DFT results

Q: What does r²SCAN+rVV10 give for a (110)-oriented Ni₅Pt surface in No. 123 (3.6 Å thick film)?
A: The average DOS within approximately ±0.2 eV of the Fermi level is 1.296 states/eV per atom, the spin polarization ratio near the Fermi energy is -74.73 % and the maximum atom-resolved spin moment is 0.929 Bohr magnetons.

Task: estimate the r²SCAN+SOC result for Al₄CuAg₂Ir in No. 156.
Answer: average DOS within approximately ±0.2 eV of the Fermi level 0.224 states/eV per atom

Task: estimate the DFT-HSE06 result for a (010)-oriented Ni₂Co₂Ru₃ surface in No. 8 (6.4 Å thick film) (remark: doubtful: the run may have ended in a false, metastable or unconverged electronic or spin state).
Answer: average DOS within approximately ±0.2 eV of the Fermi level 0.337 states/eV per atom, spin polarization ratio near the Fermi energy -8.60 % and maximum atom-resolved spin moment 2.405 Bohr magnetons

Q: What does DFT-PBEsol give for a (001)-oriented film of Al₂GaCa (about 11 Å thick, orientation given in the ordered crystal's axes, with magnesium in place of the outermost aluminum) (remark: doubtful)?
A: The average DOS within approximately ±0.2 eV of the Fermi level is 0.355 states/eV per atom.

Q: What does DFT (LDA) give for a two-dimensional crystal of MoNbS₂Se₂ in No. 8 (1 monolayer)?
A: The average DOS within approximately ±0.2 eV of the Fermi level is 0.590 states/eV per atom.

Q: What does DFT-PBEsol give for the (110) surface of Pt4Ni in I4/m (8.6 Å film)?
A: The average DOS within approximately ±0.2 eV of the Fermi level is 1.820 states/eV per atom, the spin polarization ratio near the Fermi energy is -13.57 % and the maximum atom-resolved spin moment is 0.560 Bohr magnetons.

Task: estimate the DFT (LDA) result for a (100)-oriented YGeS surface in No. 139 (5.6 Å thick film) (remark: doubtful).
Answer: average DOS within approximately ±0.2 eV of the Fermi level 0.453 states/eV per atom

Q: What does DFT-HSE06 give for Al₂CuSe₄ in No. 121?
A: The average DOS within approximately ±0.2 eV of the Fermi level is 0.447 states/eV per atom.

Task: estimate the DFT-r2SCAN result for a (112̄0)-oriented RuAg surface in No. 166 (5.4 Å thick film).
Answer: average DOS within approximately ±0.2 eV of the Fermi level 1.352 states/eV per atom

Q: What does DFT-r2SCAN give for Mo₃V₄ in No. 166?
A: The average DOS within approximately ±0.2 eV of the Fermi level is 0.868 states/eV per atom.

Task: estimate the rVV10 result for a two-dimensional crystal of MnPSe₄ in No. 12 (1 monolayer).
Answer: average DOS within approximately ±0.2 eV of the Fermi level 0.251 states/eV per atom, spin polarization ratio near the Fermi energy 2.56 % and maximum atom-resolved spin moment 2.580 Bohr magnetons

Task: estimate the BEEF-vdW result for a (100)-oriented Ta₂ZrN surface in No. 129 (8.2 Å thick film).
Answer: average DOS within approximately ±0.2 eV of the Fermi level 0.811 states/eV per atom

Q: What does DFT-r2SCAN give for the (10-10) surface of Ca3Mg3In2Ga in P-62m (20.6 Å film) (remark: doubtful)?
A: The average DOS within approximately ±0.2 eV of the Fermi level is 0.541 states/eV per atom.

Q: What does DFT-r2SCAN give for a (100) film of PtSi (about 8 Å thick, with Al for the outermost Si)?
A: The average DOS within approximately ±0.2 eV of the Fermi level is 0.452 states/eV per atom.

Task: estimate the DFT-PBEsol result for a (001)-oriented W₂V surface in No. 139 (9.2 Å thick film).
Answer: average DOS within approximately ±0.2 eV of the Fermi level 1.542 states/eV per atom

Task: estimate the HSEsol result for Co₃WTi₂Ge₃ in No. 38.
Answer: average DOS within approximately ±0.2 eV of the Fermi level 0.420 states/eV per atom, spin polarization ratio near the Fermi energy 4.65 % and maximum atom-resolved spin moment 1.562 Bohr magnetons

Q: What does mBEEF give for a (010)-oriented PtSeTe surface in No. 11 (3.9 Å thick film)?
A: The average DOS within approximately ±0.2 eV of the Fermi level is 0.654 states/eV per atom.

Q: What does DFT-PBEsol give for a (111)-oriented fluorite PaO₂ surface (12.5 Å thick film)?
A: The average DOS within approximately ±0.2 eV of the Fermi level is 1.112 states/eV per atom.

Task: estimate the HISS result for a (010)-oriented AlZn₂PdPt₂Ti₃ surface in No. 38 (12.8 Å thick film).
Answer: average DOS within approximately ±0.2 eV of the Fermi level 0.421 states/eV per atom

Task: estimate the WC result for a (001) film of Mg4Y3Cu2 (about 8 Å thick (on the ordered crystal's own axes), with La for the outermost Y) (remark: doubtful).
Answer: average DOS within approximately ±0.2 eV of the Fermi level 0.688 states/eV per atom

Q: What does DFT-HSE06 give for a (100)-oriented NiYGe₃ surface in No. 65 (8.1 Å thick film)?
A: The average DOS within approximately ±0.2 eV of the Fermi level is 0.368 states/eV per atom.

Task: estimate the DFT-HSE06 result for a (110)-oriented ZnAu₃Y₄ surface in No. 123 (10.1 Å thick film).
Answer: average DOS within approximately ±0.2 eV of the Fermi level 0.658 states/eV per atom

Task: estimate the DFT-PBEsol result for a (111)-oriented Ag₂Pd₆B surface in No. 225 (18.5 Å thick film) (remark: doubtful).
Answer: average DOS within approximately ±0.2 eV of the Fermi level 0.585 states/eV per atom

Task: estimate the DFT-r2SCAN result for a (101)-oriented ZrSc₄N₄ surface in No. 87 (11.4 Å thick film).
Answer: average DOS within approximately ±0.2 eV of the Fermi level 0.365 states/eV per atom